DFT results

When a cobalt substitutional on aluminum (Co_{Al}) in 2H-aluminium nitride (-1 charge state, S = 3/2, near-C3v symmetry) is calculated with r2SCAN on HSE06 geometries, the net spin on all the Al atoms is 0.07 electrons, the net spin on all the Co atoms is 2.54 electrons and the net spin on all the N atoms is 0.38 electrons.

When an yttrium substitutional on aluminum complexed with a zinc substitutional on aluminum (Y_{Al}–Zn_{Al}) in α-aluminium oxide (R-3c) (spin-3/2 center with charge +2 and roughly C1 symmetry) is calculated with DD-PBE0 on HSE06 geometries (remark: the ground state is unsure), the net spin on all the Al atoms is -0.07 electrons, the net spin on all the O atoms is 3.04 electrons, the net spin on all the Y atoms is 0.01 electrons and the net spin on all the Zn atoms is 0.01 electrons.

When an aluminum substitutional on hafnium complexed with a tantalum substitutional on hafnium (Al_{Hf}–Ta_{Hf}) in HfO2 (hafnium dioxide) (Pca2_1) (spin-1/2 center with charge +1 and roughly C1 symmetry) is calculated with HSE06 (remark: the electron may be partly the host's own), the net spin on all the Al atoms is -0.01 electrons, the net spin on all the Hf atoms is -0.02 electrons, the net spin on all the O atoms is 1.03 electrons and the net spin on all the Ta atoms is 0.00 electrons.